Simulation summary

- Li2Ni3CuB3 (C222): r²SCAN volume 9.7 A^3/atom
- Ta2PbS2 (P-3m1, trigonal): r2SCAN+rVV10 volume 20.8 A^3/atom